2H-MoS2, pair made of a C atom occupying a S lattice site and a F atom occupying a S lattice site (C_S–F_S), 2H polytype, at the measured lattice, charge -1, Cs symmetry, local vibrational mode: the highest of 4; r2SCAN meta-GGA; fraction of the mode's kinetic energy localized on the defect's C atom 0.93; squared amplitude of the normalized mass-weighted eigenvector on a Mo atom 1.94 Å from the defect C 0.04; angle between the c axis and the displacement of the defect C atom 85 degrees
zinc-blende GaAs, pair made of a B atom occupying a Ga lattice site and a H interstitial (B_Ga–H_i), charge -1, C3v symmetry, local vibrational mode: the highest of 4, mainly a stretch of B-H; r2SCAN meta-GGA; fraction of the mode's kinetic energy localized on the defect's H atom 0.92; fraction of the mode's kinetic energy localized on the defect's B atom 0.08; angular deviation from ⟨111⟩ of the motion of the hydrogen atom in the defect 0 degrees
wurtzite GaN, pair made of a Mn atom occupying a Ga lattice site and a Si atom occupying a Ga lattice site (Mn_Ga–Si_Ga), charge +1, Cs symmetry, local vibrational mode: the 4th highest of 8, mainly a stretch of N-Si; r2SCAN meta-GGA (remark: may lie within the host's longitudinal optical band); normalized kinetic energy distribution (KED) weight in the mode for a neighboring N atom 1.79 Å away from the defect's Si 0.58; fraction of the mode's kinetic energy localized on the defect's Si atom 0.14; proportion of the vibrational mode's kinetic energy carried by an N neighbour 1.78 Å away from the Si of the defect (greater share of 2 such neighbours) 0.05; fractional contribution to the mode's kinetic energy from the smaller contributor of 2 nitrogen atoms 1.78 Å from the defect's silicon 0.05
baddeleyite (ZrO2), pair made of a C atom occupying an O lattice site and a La atom occupying a Zr lattice site (C_O–La_Zr), charge +3, at a 3-fold site of O, C1 symmetry, local vibrational mode: the 2nd highest of 3, an asymmetric O-C-O stretch; r2SCAN meta-GGA (remark: the structure may be metastable in r2SCAN); fraction of the mode's kinetic energy localized on the defect's C atom 0.65; proportion of the vibrational mode's kinetic energy carried by an O neighbour 1.31 Å away from the C of the defect (greater share of 2 such neighbours) 0.18; fractional contribution to the mode's kinetic energy from the smaller contributor of 2 oxygen atoms 1.31 Å from the defect's carbon 0.16
zinc-blende ZnS [No. 216], pair made of an Al atom occupying a Zn lattice site and a H interstitial (Al_Zn–H_i), charge 0, C3v symmetry, local vibrational mode: the 2nd highest of 5, a bend or wag of H across its bond to Al, 2-fold degenerate; r2SCAN meta-GGA; fraction of the mode's kinetic energy localized on the defect's H atom 0.97
quartz-type GeO2, pair made of a Si atom occupying a Ge lattice site and a Si atom occupying a Ge lattice site (Si_Ge–Si_Ge), charge 0, C1 symmetry, local vibrational mode: the 14th highest of 16, in a phonon gap; r2SCAN meta-GGA; fractional contribution to the mode's kinetic energy from the largest contributor of 4 oxygen atoms 1.63 Å from the defect's silicon 0.23; fractional contribution to the mode's kinetic energy from the largest contributor of 3 oxygen atoms 1.62 Å from the defect's silicon 0.12; fraction of the mode's kinetic energy on an O atom 1.62 Å from the defect's Si (2nd largest fraction among 3 such atoms) 0.12; proportion of the vibrational mode's kinetic energy carried by one atom of the defect's silicon pair 0.11; fraction of the mode's kinetic energy on an O atom 1.63 Å from the defect's Si (2nd largest fraction among 4 such atoms) 0.09; fraction of the mode's kinetic energy on an O atom 1.63 Å from the defect's Si (3rd largest fraction among 4 such atoms) 0.08
HfO2 [Pca21], Si on Hf's site next to Si on Hf's site, charge -2, C1 symmetry, local vibrational mode: the highest of 7; r2SCAN meta-GGA; fraction of the mode's kinetic energy on the defect Si atom that is closer to its nearest O 0.36; normalized kinetic energy distribution (KED) weight in the mode for a neighboring O atom 1.66 Å away from the defect's Si 0.28; normalized kinetic energy distribution (KED) weight in the mode for a neighboring O atom 1.63 Å away from the defect's Si 0.22; normalized kinetic energy distribution (KED) weight in the mode for a neighboring O atom 1.69 Å away from the defect's Si 0.03; normalized kinetic energy distribution (KED) weight in the mode for a neighboring O atom 1.64 Å away from the defect's Si 0.03; mode kinetic energy fraction on the defect Si with the longer nearest-neighbor Si–O distance 0.02
A-type La2O3, pair made of a N atom occupying an O lattice site and a La-site vacancy (N_O–V_La), charge +4, at a 4-fold site of O, C1 symmetry, local vibrational mode: the 5th highest of 6, mostly of atoms other than the defect's N; r2SCAN meta-GGA; normalized kinetic energy distribution (KED) weight in the mode for a neighboring O atom 1.28 Å away from the defect's N 0.40; proportion of the vibrational mode's kinetic energy carried by an O neighbour 1.24 Å away from the N of the defect (greater share of 2 such neighbours) 0.27; fractional contribution to the mode's kinetic energy from the smaller contributor of 2 oxygen atoms 1.24 Å from the defect's nitrogen 0.25; fraction of the mode's kinetic energy localized on the defect's N atom 0.08
zinc-blende InP [No. 216], pair made of an O atom occupying a P lattice site and a Si atom occupying an In lattice site (O_P–Si_In), charge 0, Cs symmetry, local vibrational mode: the 7th highest of 8, in a phonon gap; r2SCAN meta-GGA; fraction of the mode's kinetic energy localized on the defect's O atom 0.26; kinetic energy fraction of the mode localized on the larger contributor of the 2 P neighbors at 2.30 Å from the defect Si 0.22; mode KE fraction on one P at 2.30 Å from defect Si (lower of 2 values) 0.20; fraction of the mode's kinetic energy localized on the defect's Si atom 0.11; squared amplitude of the normalized mass-weighted eigenvector on a P atom 2.40 Å from the defect Si 0.08; angular deviation from ⟨110⟩ of the motion of the oxygen atom in the defect 2 degrees
zinc-blende SiGe [F-43m], B on Ge's site next to interstitial O, an ordered alloy, charge -1, Cs symmetry, local vibrational mode: the 9th highest of 11, in a phonon gap; r2SCAN meta-GGA; kinetic energy fraction of the mode localized on the larger contributor of the 2 Si neighbors at 2.10 Å from the defect B 0.24; mode KE fraction on one Si at 2.10 Å from defect B (lower of 2 values) 0.24; fraction of the mode's kinetic energy localized on the defect's B atom 0.12; fraction of the mode's kinetic energy on a nearby Ge atom (larger contribution of 2 such atoms) 0.08; squared amplitude of the normalized mass-weighted eigenvector on a nearby Ge atom (smaller value of 2 such atoms) 0.08; squared amplitude of the normalized mass-weighted eigenvector on a Si atom 2.11 Å from the defect B 0.04
zinc-blende GaP [No. 216], pair made of a N atom occupying a P lattice site and a H interstitial (N_P–H_i), charge -1, C2v symmetry, local vibrational mode: the highest of 6, an asymmetric Ga-H-Ga stretch; r2SCAN meta-GGA (remark: the cell may be too small); fraction of the mode's kinetic energy localized on the defect's H atom 0.99; angular deviation from ⟨110⟩ of the motion of the hydrogen atom in the defect 1 degrees
4H-SiC [No. 186], pair made of a B atom occupying a Si lattice site and a B atom occupying a Si lattice site (B_Si–B_Si), 4H polytype, charge -1, C1 symmetry, local vibrational mode: the 2nd highest of 5, mostly of atoms other than the defect's B and B, in a phonon gap; r2SCAN meta-GGA; squared amplitude of the normalized mass-weighted eigenvector on a C atom 1.65 Å from the defect B 0.02
bixbyite In2O3 [No. 206], F interstitial (F_i), charge 0, C1 symmetry, local vibrational mode: the 2nd highest of 2, in a phonon gap; r2SCAN meta-GGA; normalized kinetic energy distribution (KED) weight in the mode for a neighboring In atom 2.56 Å away from the defect's F 0.02
anatase (TiO2), pair made of an O-site vacancy and a H interstitial (V_O–H_i), charge +1, C2v symmetry, local vibrational mode: the highest of 2; r2SCAN meta-GGA (remark: the H fills the vacancy); fraction of the mode's kinetic energy localized on the defect's H atom 0.95; angle between the c axis and the displacement of the defect H atom 89 degrees
cubic diamond (C), pair made of a Sn substitutional and interstitial C (Sn_C–C_i), charge +1, Cs symmetry, local vibrational mode: the highest of 4 found about its light atoms; r2SCAN meta-GGA (remark: the defect has a further local mode, which wasn't calculated); fraction of the mode's kinetic energy localized on the defect's C atom 0.60; proportion of the vibrational mode's kinetic energy localised on one carbon atom 1.31 Å from the defect's carbon 0.23; proportion of the vibrational mode's kinetic energy localised on one carbon atom 1.34 Å from the defect's carbon 0.15; angular deviation from ⟨111⟩ of the motion of the carbon atom in the defect 7 degrees
diamond-cubic Ge, pair made of an As substitutional and a Si substitutional (As_Ge–Si_Ge), at the measured lattice, charge +1, C3v symmetry, local vibrational mode: the highest of 2, 2-fold degenerate; r2SCAN meta-GGA; fraction of the mode's kinetic energy localized on the defect's Si atom 0.80; kinetic energy fraction of the mode localised on the largest contributor of the 3 Ge neighbours at 2.41 Å from the defect Si 0.06; fraction of the mode's kinetic energy on a Ge atom 2.41 Å from the defect's Si atom (2nd largest fraction among 3 such atoms) 0.06; mode KE fraction on one Ge at 2.41 Å from defect Si (3rd highest of 3 values) 0.06